## α-gallium(III) oxide, Fe_{Ga} defect, charge state +2, 3 unpaired electrons, free-carrier scattering neglected, directionally averaged
r2SCAN + T-matrix and Boltzmann transport results
remark: this method missed its lab check on dopants that give free carriers; the defect's scattering is probably a little low; leaves out scattering by the defect's spin or reorientation
threshold defect concentration (lowering the lattice thermal conductivity at 300 K by 10%): 1.1e+20 cm⁻³